Relaxed structures from a DFT study of interstitial O near the interface of Al2O3 on GaN(0001)

They can include metastable forms and reference structures, such as a clean host or a free molecule. Learned potentials proposed many of the starting structures, and made any amorphous part.

A periodic cell (Al52Ga75H4N75O80), relaxed in HSE06:
286
Lattice="11.4785 0 0 -0.4415 11.47 0 -0.3313 -0.3754 23.6772" pbc="T T T"
N 7.865 5.502 0.042
N 0.797 10.091 0.035
N 8.745 2.461 0.111
N 2.529 4.01 0.073
N 10.958 4.79 0.124
N 6.543 0.176 0.227
N 0.339 1.692 0.19
N 4.75 6.27 0.167
N 6.965 8.557 0.15
N 3.906 9.368 0.184
N 1.686 7.067 0.253
N 10.049 7.835 0.29
N 9.159 10.891 0.28
Ga 5.164 1.487 0.667
Ga 2.162 2.2 0.694
Ga 7.359 3.743 0.671
Ga 4.313 4.475 0.747
Ga 2.548 10.631 0.738
Ga 8.304 0.734 0.845
Ga 10.479 3.014 0.767
Ga 1.229 5.248 0.799
Ga 9.58 6.009 0.802
Ga 6.557 6.755 0.77
Ga 3.483 7.577 0.816
Ga 0.345 8.361 0.833
Ga 5.671 9.832 0.821
Ga 10.969 11.341 0.794
Ga 8.688 9.086 0.881
N 5.192 1.452 2.655
N 2.118 2.212 2.663
N 10.506 2.983 2.716
N 7.401 3.739 2.67
N 4.311 4.499 2.708
N 1.233 5.272 2.741
N 6.534 6.795 2.729
N 2.546 10.63 2.704
N 10.959 11.383 2.736
N 8.293 0.7 2.77
N 9.617 6.026 2.752
N 3.441 7.569 2.752
N 0.359 8.339 2.768
N 8.729 9.097 2.803
N 5.655 9.862 2.756
Ga 3.439 0.948 3.329
Ga 0.36 1.71 3.347
Ga 5.645 3.225 3.325
Ga 6.513 0.194 3.359
Ga 8.731 2.493 3.363
Ga 2.554 3.985 3.356
Ga 10.946 4.759 3.383
Ga 7.845 5.509 3.356
Ga 4.767 6.282 3.356
Ga 1.677 7.052 3.394
Ga 10.065 7.812 3.391
Ga 6.963 8.576 3.401
Ga 3.877 9.363 3.363
Ga 0.801 10.12 3.398
Ga 9.182 10.891 3.389
N 6.524 0.191 5.307
N 3.434 0.953 5.284
N 0.354 1.712 5.301
N 8.745 2.48 5.318
N 5.649 3.237 5.285
N 2.547 3.993 5.313
N 10.947 4.761 5.335
N 7.855 5.529 5.308
N 4.764 6.3 5.309
N 1.669 7.05 5.343
N 10.074 7.819 5.344
N 6.978 8.596 5.344
N 3.879 9.359 5.312
N 0.791 10.117 5.344
N 9.186 10.89 5.334
Ga 5.195 1.46 5.937
Ga 7.413 3.749 5.941
Ga 4.321 4.51 5.922
Ga 6.535 6.806 5.947
Ga 5.645 9.878 5.95
Ga 2.566 10.644 5.946
Ga 11.389 -0.061 5.966
Ga 8.294 0.692 5.953
Ga 2.111 2.209 5.964
Ga 10.513 2.976 5.969
Ga 1.23 5.264 5.984
Ga 9.617 6.035 5.963
Ga 3.436 7.575 5.954
Ga 0.356 8.33 5.993
Ga 8.756 9.103 5.973
N -0.084 -0.053 7.911
N 8.301 0.682 7.905
N 5.191 1.467 7.88
N 2.104 2.204 7.923
N 10.518 2.972 7.929
N 7.421 3.756 7.888
N 4.318 4.524 7.867
N 9.614 6.037 7.915
N 6.544 6.828 7.892
N 3.424 7.582 7.905
N 8.782 9.104 7.927
N 5.648 9.891 7.894
N 2.566 10.65 7.881
N 1.22 5.255 7.952
N 0.367 8.33 7.964
Ga 6.52 0.214 8.541
Ga 8.739 2.467 8.527
Ga 5.644 3.25 8.493
Ga 2.581 3.976 8.538
Ga 7.844 5.54 8.546
Ga 4.771 6.313 8.493
Ga 6.991 8.629 8.51
Ga 3.875 9.377 8.524
Ga 0.803 10.14 8.52
Ga 3.442 0.945 8.572
Ga 0.351 1.698 8.62
Ga 10.907 4.761 8.577
Ga 1.681 7.039 8.592
Ga 10.079 7.801 8.586
Ga 9.205 10.899 8.572
N 5.648 3.286 10.416
N 4.774 6.342 10.416
N 7.014 8.678 10.444
N 0.837 10.461 10.417
N 6.5 0.26 10.489
N 3.471 0.986 10.522
N 8.733 2.473 10.463
N 2.633 3.931 10.501
N 7.791 5.54 10.508
N 10.047 7.73 10.546
N 3.883 9.392 10.459
N 9.21 10.908 10.525
N 0.336 1.717 10.618
N 10.863 4.76 10.559
N 1.716 6.879 10.563
Ga 7.391 3.732 11.05
Ga 1.242 5.103 11.022
Ga 5.657 9.931 11.046
Ga 10.452 2.96 11.14
Ga 4.387 4.572 11.066
Ga 6.504 6.891 11.065
Ga 3.457 7.612 11.085
Ga 8.792 9.128 11.1
Ga 8.275 0.693 11.159
Ga 5.192 1.561 11.157
Ga 2.143 2.191 11.209
Ga 2.665 10.696 11.23
Ga -0.118 -0.083 11.322
Ga 9.484 5.992 11.276
O 1.203 9.362 11.291
Ga 0.263 7.835 11.398
H 8.325 0.671 12.7
O 6.604 7.404 12.83
O 4.846 1.929 12.935
O 7.317 3.385 12.874
O 4.765 4.772 12.921
O 1.088 4.961 12.862
O 3.893 7.518 12.88
O 9.109 8.954 12.924
O 5.349 10.001 12.866
O 1.839 2.404 13.061
O 10.374 2.975 13.082
O 9.018 6.119 13.138
O -0.261 10.748 13.085
O 2.601 10.936 13.112
O 0.173 7.713 13.283
Al 5.604 3.305 13.749
Al 8.161 7.675 13.674
Al 0.491 3.521 13.799
Al 5.31 8.387 13.798
Al 8.705 2.891 13.892
Al 4.046 6.08 13.903
Al 4.201 10.899 13.937
Al 0.841 6.27 14.021
Al 10.589 9.22 14.07
Al 1.135 11.17 14.293
Al 2.831 2.397 14.56
O 8.642 1.32 14.759
O -0.321 5.16 14.848
O 2.461 6.152 14.764
Al 9.318 5.72 14.922
O 6.974 8.623 14.854
O 5.519 0.476 15.029
O 4.124 3.57 15.012
O 5.095 6.87 15.048
O 4.268 9.425 14.967
O 9.598 7.602 15.117
O 0.403 0.793 15.172
O 6.649 2.969 15.229
O 8.949 4.006 15.191
O 0.705 9.644 15.211
O 9.447 10.24 15.221
O 3.016 0.766 15.281
Al 10.136 0.499 15.372
O 1.348 3.136 15.372
Al 7.013 1.171 15.599
O 7.515 5.931 15.686
Al 7.966 9.635 15.944
Al 6.502 7.324 16.123
Al 7.452 4.21 16.304
Al 4.485 0.841 16.515
Al 2.436 6.482 16.505
Al 0.623 1.959 16.646
Al -0.172 5.042 16.643
O 7.254 11.088 16.555
Al 4.344 3.949 16.739
Al 4.07 9.156 16.654
O 10.323 1.434 16.846
O 0.751 6.477 16.832
O 2.58 8.215 16.82
Al 0.972 9.1 16.868
O 9.728 5.814 16.976
Al 9.601 7.597 17.021
O 7.959 8.278 17.094
O 6.145 1.43 17.215
O 3.817 2.367 17.317
O 5.317 8.046 17.348
O 5.917 4.505 17.386
O 3.234 5.211 17.424
O 10.769 8.88 17.425
O -0.014 3.541 17.523
O 3.976 10.744 17.464
O 8.504 3.81 17.784
Al 9.561 2.45 18.034
Al 7.147 0.356 18.076
O 1.492 1.389 18.131
O 1.545 9.848 18.461
Al 9.06 5.348 18.704
O 8.494 1.174 18.758
Al 3.315 2.327 19.008
O 9.694 7.218 19.004
Al 5.065 7.679 19.065
Al 10.273 9.297 19.108
Al 1.528 -0.028 19.204
Al 5.891 4.64 19.21
O 5.906 10.786 19.251
O -0.635 11.012 19.309
Al 0.308 3.458 19.392
O 2.134 3.676 19.365
Al 2.925 5.322 19.375
O 4.646 6.013 19.426
O 1.663 6.643 19.44
O 3.736 8.809 19.421
O 8.684 10.112 19.362
Al 4.089 10.647 19.357
O 10.555 2.192 19.513
O 10.708 4.956 19.453
O 3.392 0.597 19.601
Al 1.932 8.447 19.644
Al 9.858 0.493 19.682
O 4.813 3.277 19.693
O 7.535 5.203 19.713
Al -0.205 6.664 19.818
O 6.488 8.096 19.942
Al 7.113 9.682 19.868
O 0.108 8.499 20.078
O 1.579 -0.287 21.133
O 0.533 3.624 21.315
O 3.043 5.143 21.302
O 3.973 10.618 21.321
O 9.316 0.626 21.413
O 6.735 2.099 21.354
O 3.399 2.283 21.542
O 5.807 4.78 21.538
O 2.033 8.647 21.465
Al 5.244 2.948 21.568
O 8.964 3.86 21.588
O 10.779 6.318 21.558
O 7.244 9.753 21.636
Al 3.162 0.452 21.671
Al 7.603 5.132 21.657
O 8.02 6.922 21.728
O 4.826 7.645 21.745
O 10.03 9.261 21.746
Al 0.474 9.591 21.764
Al 8.349 2.136 21.902
Al 2.235 3.647 21.859
Al 10.607 4.521 21.919
Al 6.629 8.068 21.891
Al 4.477 5.9 21.982
Al 3.657 9.002 22.006
Al 9.627 7.527 22.143
Al 8.765 10.473 22.139
H -0.017 1.296 22.849
H 6.248 -0.231 22.886
H 1.351 6.72 22.912
N 3.095 0.515 23.647
N 5.261 2.871 23.65

A periodic cell (Al52Ga75H4N75O80, charge -1, net moment 1 μB), relaxed in HSE06:
286
Lattice="11.4785 0 0 -0.4415 11.47 0 -0.3313 -0.3754 23.6772" pbc="T T T"
N 7.859 5.497 0.043
N 0.792 10.082 0.024
N 8.737 2.453 0.098
N 2.532 4.004 0.08
N 10.95 4.792 0.082
N 6.961 8.545 0.14
N 6.539 0.17 0.212
N 0.335 1.687 0.172
N 4.751 6.26 0.161
N 1.684 7.058 0.243
N 3.907 9.358 0.18
N 10.042 7.83 0.288
N 9.148 10.878 0.281
Ga 5.162 1.482 0.657
Ga 2.159 2.193 0.679
Ga 10.473 3.021 0.734
Ga 7.356 3.736 0.663
Ga 4.313 4.467 0.748
Ga 2.545 10.623 0.722
Ga 8.296 0.733 0.832
Ga 1.214 5.237 0.778
Ga 9.581 5.996 0.785
Ga 6.554 6.744 0.766
Ga 3.481 7.563 0.801
Ga 0.341 8.35 0.817
Ga 5.674 9.827 0.806
Ga 10.963 11.337 0.773
Ga 8.68 9.071 0.872
N 5.192 1.449 2.643
N 2.116 2.211 2.643
N 10.499 2.984 2.69
N 7.397 3.732 2.668
N 4.31 4.491 2.711
N 1.226 5.263 2.728
N 9.615 6.015 2.741
N 6.53 6.788 2.726
N 3.439 7.555 2.736
N 5.66 9.86 2.739
N 2.547 10.626 2.687
N 10.952 11.382 2.716
N 8.281 0.702 2.756
N 0.356 8.329 2.751
N 8.721 9.084 2.789
Ga 3.437 0.952 3.307
Ga 0.356 1.717 3.316
Ga 5.644 3.218 3.329
Ga 3.882 9.35 3.33
Ga 6.506 0.192 3.355
Ga 8.732 2.49 3.357
Ga 2.549 3.979 3.352
Ga 10.943 4.751 3.378
Ga 7.844 5.501 3.352
Ga 4.765 6.272 3.353
Ga 1.675 7.041 3.376
Ga 10.06 7.802 3.371
Ga 6.957 8.569 3.394
Ga 0.797 10.115 3.366
Ga 9.165 10.885 3.353
N 6.51 0.191 5.305
N 3.435 0.969 5.253
N 0.356 1.729 5.26
N 8.749 2.476 5.316
N 5.649 3.23 5.292
N 2.544 3.988 5.315
N 10.947 4.755 5.333
N 7.854 5.522 5.306
N 4.762 6.29 5.306
N 1.669 7.044 5.326
N 10.067 7.812 5.322
N 6.971 8.588 5.334
N 3.895 9.34 5.268
N 0.789 10.118 5.308
N 9.152 10.881 5.285
Ga 11.355 -0.043 5.869
Ga 8.283 0.689 5.948
Ga 7.413 3.741 5.947
Ga 4.318 4.502 5.928
Ga 6.534 6.799 5.943
Ga 3.436 7.571 5.938
Ga 5.642 9.874 5.945
Ga 2.595 10.646 5.862
Ga 5.182 1.456 5.957
Ga 2.104 2.2 5.97
Ga 10.52 2.967 5.986
Ga 1.228 5.263 5.986
Ga 9.618 6.029 5.96
Ga 0.35 8.324 5.951
Ga 8.75 9.098 5.953
N 11.321 -0.035 7.767
N 2.632 10.641 7.76
N 8.283 0.682 7.903
N 5.166 1.462 7.906
N 2.099 2.198 7.934
N 10.54 2.953 7.946
N 7.421 3.749 7.897
N 4.317 4.519 7.876
N 9.621 6.035 7.909
N 6.544 6.825 7.887
N 3.427 7.578 7.889
N 0.361 8.346 7.928
N 8.774 9.094 7.903
N 5.649 9.889 7.893
N 1.222 5.271 7.958
Ga 0.809 10.194 8.268
Ga 6.508 0.217 8.549
Ga 8.756 2.462 8.53
Ga 5.64 3.24 8.506
Ga 2.572 3.975 8.544
Ga 7.851 5.542 8.543
Ga 4.771 6.314 8.487
Ga 6.99 8.63 8.506
Ga 3.868 9.378 8.504
Ga 9.206 10.893 8.532
Ga 3.388 0.901 8.619
Ga 10.91 4.75 8.584
Ga 1.678 7.07 8.58
Ga 10.078 7.806 8.58
Ga 0.376 1.611 8.673
O 1.031 11.135 9.781
N 5.655 3.296 10.445
N 4.783 6.363 10.411
N 7.006 8.704 10.438
N 6.516 0.267 10.513
N 8.747 2.476 10.47
N 2.622 3.99 10.515
N 7.804 5.554 10.501
N 10.053 7.745 10.532
N 3.826 9.417 10.451
N 9.293 10.904 10.484
N 3.485 1.007 10.593
N 10.868 4.783 10.563
N 1.697 6.996 10.562
N 0.328 1.74 10.686
Ga 7.417 3.745 11.039
Ga 1.228 5.193 11.025
Ga 5.619 9.938 11.046
Ga 8.338 0.675 11.146
Ga 4.392 4.6 11.072
Ga 6.522 6.908 11.062
Ga 3.471 7.629 11.085
Ga 8.807 9.147 11.084
Ga 5.198 1.566 11.153
Ga 2.123 2.235 11.204
Ga 10.462 2.981 11.169
Ga 2.493 10.671 11.188
Ga 9.504 6.03 11.278
Ga -0.416 11.287 11.291
Ga 0.292 8.058 11.369
N 0.817 9.807 11.496
H 8.345 0.619 12.686
O 6.625 7.423 12.822
O 7.369 3.416 12.878
O 4.796 4.83 12.926
O 1.13 5.003 12.866
O 3.881 7.515 12.884
O 9.115 9.017 12.92
O 5.344 9.949 12.873
O 4.803 2.093 12.974
O 1.926 2.458 13.142
O 10.414 3.018 13.098
O 8.991 6.157 13.12
O 2.635 11.035 13.147
O 0.178 7.829 13.278
O -0.372 10.96 13.29
Al 8.186 7.721 13.671
Al 5.725 3.447 13.77
Al 0.549 3.542 13.815
Al 5.336 8.34 13.808
Al 8.762 2.904 13.923
Al 4.006 6.092 13.931
Al 0.827 6.36 13.971
Al 4.204 10.785 13.965
Al 3.388 2.174 14.12
Al 10.6 9.317 14.07
Al 1.6 -0.199 14.362
O 8.697 1.305 14.734
O -0.4 5.415 14.775
O 2.425 6.193 14.794
Al 9.307 5.759 14.921
O 6.979 8.616 14.873
O 5.541 0.464 14.957
O 4.19 3.561 14.999
O 5.116 6.848 15.033
O 4.258 9.354 14.995
O 9.529 7.634 15.129
O 6.732 2.958 15.216
O 9.021 4.013 15.224
Al 10.219 0.499 15.344
O 3.093 0.827 15.259
O 0.495 0.885 15.291
O 0.769 9.724 15.254
O 9.486 10.238 15.289
Al 7.055 1.127 15.563
O 0.852 3.431 15.561
O 7.507 5.893 15.686
Al 8.005 9.596 15.974
Al 6.515 7.299 16.13
Al 7.502 4.189 16.34
Al 4.504 0.834 16.504
Al -0.135 4.801 16.473
O 7.245 11.051 16.538
Al 2.36 6.401 16.561
Al 0.551 2.011 16.722
Al 4.354 3.913 16.736
Al 4.03 9.092 16.68
O 10.289 1.363 16.885
O 2.516 8.156 16.864
Al 0.988 9.169 16.895
O 9.738 5.754 16.994
O 0.748 6.189 17.015
Al 9.623 7.53 17.031
O 7.969 8.237 17.127
O 6.157 1.402 17.166
O 3.833 2.342 17.331
O 5.304 8.003 17.349
O 5.931 4.467 17.382
O 3.281 5.18 17.438
O 10.809 8.816 17.425
O 3.963 10.719 17.437
O -0.218 3.478 17.704
O 8.484 3.758 17.828
Al 7.156 0.34 18.054
Al 9.602 2.436 18.081
O 1.487 1.431 18.196
O 1.566 9.876 18.482
Al 9.084 5.304 18.703
O 8.483 1.149 18.777
Al 3.266 2.312 18.991
O 9.726 7.197 19.019
Al 5.065 7.652 19.069
Al 10.27 9.249 19.1
Al 1.508 -0.021 19.234
Al 5.894 4.618 19.198
O 5.899 10.769 19.225
Al 4.081 10.637 19.339
O -0.643 10.974 19.298
O 2.105 3.675 19.378
Al 2.928 5.297 19.379
O 4.651 5.994 19.447
O 3.741 8.797 19.404
O 8.681 10.074 19.357
Al 0.274 3.411 19.475
O 1.688 6.635 19.489
O 3.394 0.588 19.608
O 10.534 2.121 19.62
O 10.648 4.908 19.649
Al 1.94 8.438 19.645
Al 9.839 0.442 19.691
O 4.791 3.274 19.695
O 7.532 5.197 19.709
Al -0.179 6.642 19.822
O 6.486 8.079 19.94
Al 7.102 9.668 19.857
O 0.124 8.497 20.079
O 1.569 -0.283 21.139
O 3.046 5.12 21.313
O 3.978 10.606 21.313
O 9.281 0.587 21.422
O 6.717 2.074 21.351
O 0.541 3.577 21.359
O 5.808 4.764 21.546
O 2.042 8.655 21.464
O 3.399 2.27 21.551
Al 5.234 2.938 21.553
O 8.937 3.845 21.597
Al 7.598 5.12 21.645
O 10.83 6.359 21.592
O 7.228 9.736 21.628
Al 3.167 0.443 21.66
O 8.027 6.909 21.725
O 4.824 7.633 21.741
O 10.023 9.254 21.741
Al 0.47 9.58 21.749
Al 10.596 4.537 21.837
Al 8.337 2.118 21.885
Al 2.241 3.631 21.871
Al 6.629 8.049 21.88
Al 4.479 5.885 21.973
Al 3.664 8.996 22.004
Al 9.633 7.522 22.14
Al 8.747 10.449 22.143
H -0.016 1.297 22.83
H 6.242 -0.233 22.871
H 1.337 6.707 22.902
N 3.095 0.505 23.638
N 5.258 2.865 23.649

A periodic cell (Al52Ga75H4N75O80, charge -2), relaxed in HSE06:
286
Lattice="11.4785 0 0 -0.4415 11.47 0 -0.3313 -0.3754 23.6772" pbc="T T T"
N 7.859 5.493 0.039
N 0.79 10.081 0.016
N 8.738 2.45 0.099
N 2.531 3.999 0.084
N 10.95 4.789 0.082
N 6.961 8.544 0.139
N 6.538 0.167 0.214
N 0.334 1.684 0.171
N 4.751 6.259 0.151
N 1.686 7.058 0.234
N 3.91 9.358 0.177
N 10.042 7.828 0.28
N 9.147 10.875 0.275
Ga 5.16 1.478 0.665
Ga 2.157 2.186 0.692
Ga 10.474 3.016 0.743
Ga 7.357 3.732 0.671
Ga 4.317 4.466 0.746
Ga 2.544 10.619 0.726
Ga 8.297 0.729 0.84
Ga 1.213 5.241 0.78
Ga 9.582 5.996 0.791
Ga 6.554 6.743 0.768
Ga 3.481 7.562 0.804
Ga 0.341 8.349 0.818
Ga 5.674 9.825 0.816
Ga 10.962 11.334 0.776
Ga 8.683 9.068 0.877
N 5.188 1.444 2.644
N 2.115 2.204 2.649
N 10.499 2.979 2.693
N 7.396 3.728 2.669
N 4.316 4.489 2.699
N 1.222 5.268 2.72
N 9.614 6.013 2.742
N 6.531 6.785 2.723
N 3.438 7.553 2.734
N 0.354 8.327 2.745
N 5.657 9.856 2.743
N 2.545 10.619 2.68
N 10.949 11.374 2.71
N 8.281 0.697 2.759
N 8.722 9.08 2.79
Ga 3.434 0.936 3.325
Ga 0.351 1.702 3.334
Ga 5.641 3.211 3.338
Ga 2.55 3.987 3.338
Ga 3.876 9.349 3.347
Ga 6.504 0.188 3.368
Ga 8.732 2.485 3.368
Ga 10.944 4.746 3.385
Ga 7.844 5.497 3.36
Ga 4.764 6.271 3.357
Ga 1.671 7.046 3.389
Ga 10.064 7.801 3.389
Ga 6.957 8.566 3.402
Ga 0.795 10.111 3.377
Ga 9.167 10.881 3.37
N 6.506 0.187 5.31
N 3.427 0.941 5.261
N 0.348 1.702 5.269
N 8.747 2.472 5.32
N 5.644 3.218 5.294
N 2.549 4.015 5.277
N 10.947 4.746 5.334
N 7.854 5.515 5.309
N 4.765 6.288 5.303
N 1.663 7.054 5.331
N 10.072 7.81 5.332
N 6.968 8.583 5.335
N 3.888 9.338 5.276
N 0.785 10.109 5.298
N 9.151 10.875 5.293
Ga 11.368 -0.084 5.931
Ga 2.111 2.223 5.933
Ga 4.317 4.499 5.929
Ga 6.533 6.795 5.949
Ga 3.434 7.568 5.949
Ga 2.561 10.619 5.929
Ga 8.281 0.682 5.959
Ga 5.165 1.442 5.978
Ga 10.526 2.953 5.998
Ga 7.409 3.732 5.958
Ga 1.229 5.27 5.988
Ga 9.621 6.025 5.968
Ga 0.354 8.347 6.006
Ga 8.748 9.093 5.965
Ga 5.635 9.869 5.955
N 11.286 -0.114 7.81
N 2.125 2.309 7.828
N 2.62 10.559 7.811
N 8.26 0.684 7.908
N 5.145 1.448 7.922
N 7.414 3.741 7.905
N 4.336 4.524 7.873
N 9.617 6.026 7.912
N 6.545 6.815 7.89
N 3.436 7.554 7.896
N 8.756 9.074 7.908
N 5.658 9.879 7.899
N 10.539 2.944 7.953
N 1.214 5.293 7.956
N 0.358 8.353 7.952
Ga 8.757 2.455 8.538
Ga 5.628 3.22 8.514
Ga 2.574 4.004 8.519
Ga 7.852 5.534 8.544
Ga 4.776 6.301 8.49
Ga 6.987 8.617 8.51
Ga 3.881 9.353 8.512
Ga 9.174 10.882 8.531
Ga 6.489 0.213 8.56
Ga 3.303 0.898 8.631
Ga 0.425 1.59 8.643
Ga 10.913 4.742 8.582
Ga 1.668 7.085 8.585
Ga 10.088 7.806 8.578
Ga 0.814 10.207 8.64
O 1.647 0.404 9.429
N 4.782 6.335 10.417
N 6.999 8.686 10.444
N 6.54 0.253 10.527
N 8.723 2.489 10.479
N 5.655 3.289 10.461
N 2.602 3.961 10.505
N 7.81 5.561 10.506
N 10.056 7.756 10.535
N 3.856 9.387 10.467
N 9.256 10.905 10.488
N 10.858 4.791 10.565
N 1.701 6.99 10.577
N 3.566 0.979 10.696
N 0.793 9.89 10.7
N 0.254 1.757 10.808
Ga 7.409 3.761 11.043
Ga 1.22 5.184 11.02
Ga 4.367 4.572 11.068
Ga 6.514 6.896 11.057
Ga 3.477 7.604 11.079
Ga 8.799 9.142 11.062
Ga 5.627 9.93 11.056
Ga 8.343 0.682 11.152
Ga 5.248 1.555 11.194
Ga 2.107 2.163 11.155
Ga 10.423 3.007 11.195
Ga 2.513 10.653 11.169
Ga 0.002 -0.165 11.253
Ga 9.516 6.054 11.269
Ga 0.332 8.184 11.283
H 8.363 0.666 12.696
O 6.592 7.408 12.825
O 7.373 3.462 12.897
O 4.772 4.826 12.932
O 1.099 4.986 12.872
O 3.858 7.505 12.894
O 9.084 9.015 12.908
O 5.332 9.947 12.888
O 4.852 2.09 13.027
O 1.959 2.444 13.144
O 10.395 3.058 13.136
O 8.987 6.176 13.127
O -0.245 10.79 13.131
O 2.585 10.885 13.116
O 0.217 7.886 13.2
Al 8.151 7.727 13.65
Al 0.579 3.477 13.771
Al 5.735 3.476 13.779
Al 5.306 8.335 13.802
Al 8.761 2.946 13.939
Al 3.983 6.085 13.939
Al 0.819 6.386 13.919
Al 10.587 9.278 14.024
Al 4.169 10.773 13.967
Al 3.411 2.191 14.115
Al 1.144 11.224 14.305
O 8.683 1.345 14.752
O -0.399 5.552 14.829
O 2.394 6.201 14.798
Al 9.306 5.8 14.919
O 6.958 8.619 14.867
O 5.546 0.434 14.966
O 4.184 3.58 15.011
O 5.098 6.841 15.041
O 4.23 9.342 15.001
O 9.512 7.687 15.129
O 3.11 0.788 15.197
O 0.446 0.887 15.176
O 6.731 2.98 15.236
O 9.037 4.05 15.245
O 9.481 10.263 15.218
O 0.751 9.729 15.266
Al 10.175 0.516 15.355
O 0.808 3.438 15.53
Al 7.045 1.138 15.56
O 7.502 5.913 15.692
Al 8.017 9.596 15.936
Al 6.497 7.311 16.126
Al 7.512 4.209 16.352
Al 4.506 0.812 16.492
Al -0.157 4.809 16.465
O 7.279 11.06 16.524
Al 2.332 6.379 16.57
Al 0.545 1.999 16.673
Al 4.37 3.914 16.742
Al 4.006 9.075 16.683
O 10.308 1.34 16.893
O 2.488 8.14 16.872
Al 0.977 9.179 16.901
O 9.719 5.783 17.013
Al 9.603 7.552 17.04
O 0.758 6.121 17.125
O 7.957 8.264 17.125
O 6.157 1.385 17.167
O 3.838 2.33 17.31
O 5.942 4.47 17.399
O 3.296 5.179 17.44
O 5.292 8 17.352
O 10.799 8.825 17.431
O 3.951 10.708 17.434
O -0.229 3.464 17.687
O 8.494 3.758 17.834
Al 7.175 0.331 18.043
O 1.487 1.395 18.125
Al 9.619 2.437 18.077
O 1.568 9.874 18.483
Al 9.082 5.309 18.708
O 8.493 1.153 18.769
Al 3.283 2.312 18.976
O 9.722 7.221 19.039
Al 5.063 7.65 19.072
Al 10.263 9.24 19.118
Al 1.506 -0.019 19.215
Al 5.897 4.62 19.214
O 5.901 10.768 19.212
Al 4.08 10.64 19.332
O -0.643 10.968 19.304
O 2.105 3.658 19.352
Al 2.928 5.288 19.374
O 3.743 8.8 19.401
O 8.676 10.081 19.357
Al 0.274 3.423 19.46
O 4.651 5.993 19.456
O 1.706 6.635 19.521
O 3.388 0.593 19.595
O 10.553 2.117 19.617
O 10.65 4.913 19.632
Al 1.946 8.438 19.65
Al 9.843 0.443 19.691
O 4.791 3.269 19.687
O 7.537 5.2 19.714
Al -0.169 6.64 19.811
O 6.489 8.075 19.936
Al 7.1 9.666 19.852
O 0.134 8.495 20.08
O 1.57 -0.277 21.131
O 6.72 2.077 21.343
O 0.547 3.59 21.348
O 3.054 5.1 21.307
O 3.979 10.612 21.304
O 9.28 0.588 21.419
O 5.811 4.76 21.534
O 2.048 8.667 21.464
O 3.401 2.267 21.55
Al 5.234 2.933 21.561
O 8.943 3.843 21.594
O 10.829 6.354 21.583
O 7.223 9.737 21.623
Al 3.163 0.443 21.664
Al 7.602 5.118 21.654
O 8.026 6.909 21.724
O 4.824 7.635 21.734
O 10.019 9.253 21.725
Al 0.473 9.585 21.747
Al 10.6 4.536 21.845
Al 8.338 2.117 21.889
Al 2.241 3.623 21.881
Al 6.63 8.05 21.884
Al 4.479 5.883 21.965
Al 3.669 9.002 22.006
Al 9.635 7.52 22.134
Al 8.744 10.448 22.14
H -0.014 1.295 22.829
H 6.243 -0.236 22.873
H 1.339 6.71 22.894
N 3.093 0.502 23.636
N 5.259 2.86 23.643
